DFT results

Calculations on F4 Mn1 Ni1 (space group Cmmm) (at the lattice parameters of FeNiF4) with LAK yield a largest atomic spin magnetic moment of 4.618 μ_B.